Q: What does transition-state theory on rev-vdW-DF2//r²SCAN+rVV10 give for the reaction OH* + ethanedithiol → C2H5S2* + H2O (ethanedithiol = 1,2-ethanedithiol) on amorphous SiO2 film surface with an areal OH density of 4.1/nm² (lateral cell area 1.45 nm², under 10 Pa of gas) (remark: not checked against measurements; one patch of a glass that a learned potential made; the slab has a lower form)?
A: The Arrhenius activation energy of desorption of the gaseous product (250 °C) is 0.54 eV and the log10 of the rate constant of desorption of the gaseous product in s⁻¹ (250 °C) is 10.9.